DFT results

(100) cubic InAuTi surface (space group F-43m, #216), terminated by half a layer of Au over TiIn, from the bulk band edges
functional: r2SCAN meta-GGA
electron affinity χ: 4.10 eV

(001) orthorhombic CeTeCl surface (space group Pnma, #62), terminated by Cl over Ce
functional: r2SCAN+rVV10
magnetic moment within the atomic spheres of the uppermost Ce atoms: 1.01 μB

trigonal MnHfSb2 (space group P-3m1, #164), single tellurium impurity atom
functional: r2SCAN meta-GGA
remark: it replaces Sb
solution enthalpy at the solid solubility limit: 0.30 eV
solute relaxation volume: 2.4 Å³ per solute atom

(101) tetragonal Mg4ScY5 surface (space group P4/mmm, #123), terminated by 0.5 Mg (out of YMg) over YMg0.5 (out of YMg), YMg and YSc
functional: r2SCAN meta-GGA
surface energy: 1.06 J/m^2

CdTe, N migration by the interstitial mechanism, zinc-blende, charge +1, unpaired electrons: 2
functional: r2SCAN meta-GGA
remark: this method missed its lab check
migration energy Em for 3D transport: 0.92 eV

monoclinic YBS3O12 (space group C2/c, #15), N_{O} center, Wyckoff site 8f, x = 0.03, y = 0.25, z = 0.88
functional: r2SCAN with HSE06 band edges
full width at half maximum of the emission band at 300 K for electron capture at charge 0: 0.98 eV

Si, Hf hopping between interstitial positions, q = +1, unpaired electrons: 3
functional: HSE06 hybrid DFT
remark: If the spin changes on the way, to 1 unpaired electrons, the barrier in r2SCAN could be as low as 2.18 eV; If the spin changes on the way, to 1 unpaired electrons, the barrier in HSE06 could be as low as 2.21 eV
migration energy Em for 3D transport: 2.56 eV

Ho3CrB7 (space group Cmcm), (100) surface, ending in Ho3CrB7 over Ho3CrB7
functional: r2SCAN meta-GGA
surface energy: 2.56 J/m^2